Crystal	Symmetry	Theory	Remark	Polycrystalline shear wave velocity [km s⁻¹]	Debye temperature from elastic constants [K]
Co3Ru3Ni2Cu6	Amm2	SevenNet-0 (machine-learned potential)	doubtful: it relaxed to a cell whose proportions differ from the given one's by over 8%	1.765	259.3
AlGa$_{2}$AsTe$_{2}$S	Cm, #8	DFT (r2SCAN)	-	2.355	258.5
RuCaSrH$_{6}$	F$\bar{4}$3m, #216	SevenNet-0 (machine-learned potential)	-	2.412	356.7
ordered Sr$_{0.5}$Ca$_{0.5}$LaAgTe$_{3}$	Pm, #6	PET-OMat-S+D3(BJ) (machine-learned potential)	-	1.824	192.2
Hf$_{3}$Ba$_{3}$AsP$_{5}$	Cm, #8	DFT (r2SCAN)	-	2.702	305.4
ordered Mg$_{0.25}$Zn$_{0.5}$Hg$_{0.25}$Se$_{0.25}$Te$_{0.75}$	Pm, #6	DFT-PBEsol	-	1.756	190.4
Cs2IrCl4IBr	I4mm	MACE-MPA-0 (machine-learned potential)	-	1.099	110.0
Zr$_{5}$HfSi$_{3}$	Amm2, #38	DFT (r2SCAN)	-	3.451	422.6
Ag$_{2}$BeSiSe$_{4}$	I$\bar{4}$, #82	DFT-PBEsol	-	1.923	230.9
CuNi$_{3}$Co$_{3}$	P6$_{3}$/m, #176	DFT-PBEsol	-	3.120	474.6
Fe2IrAl3	P4/mmm	DFT-PBEsol	-	3.789	545.0
Pt$_{3}$Ti$_{3}$ScY$_{2}$	Amm2, #38	SevenNet-l3i5 (machine-learned potential)	-	1.569	194.4
SrPbHf2O6	Cm	SevenNet-l3i5 (machine-learned potential)	-	2.454	326.9
ordered RbKZnSi$_{0.5}$Ge$_{0.5}$	Amm2, #38	DFT (r2SCAN)	-	1.629	169.9
Zr4Co3NiSi4	Pm	PET-OMat-S (machine-learned potential)	-	3.635	489.3
Co$_{5}$WTi$_{5}$Ta	Imm2, #44	EAM (force field)	-	2.063	282.1
AlNi$_{2}$SiGe$_{2}$	P1, #1	SevenNet-l3i5 (machine-learned potential)	-	2.495	345.2
AgCuCs$_{2}$O$_{2}$	Fmmm, #69	DFT-PBEsol	-	1.319	150.9
TiVWFe7Co2	Cm	PET-OMat-S (machine-learned potential)	-	2.344	346.2
ordered Na$_{0.25}$Li$_{0.75}$S	C222, #21	DFT-PBEsol	-	2.150	256.9
InScY$_{2}$Na$_{4}$Se$_{8}$	C2/m, #12	PET-OMat-S (machine-learned potential)	-	2.275	256.6
Au$_{3}$Ag$_{5}$Rh	Imm2, #44	PET-OMat-S (machine-learned potential)	-	1.489	193.3
Zn$_{4}$Mg$_{2}$Se$_{2}$S$_{3}$Te	Cm, #8	MACE-MPA-0 (machine-learned potential)	-	2.334	269.8
ordered PbIn$_{1.5}$Ga$_{0.5}$O$_{4}$	R$\bar{3}$m, #166	MACE-MPA-0+D3(BJ) (machine-learned potential)	-	1.979	271.2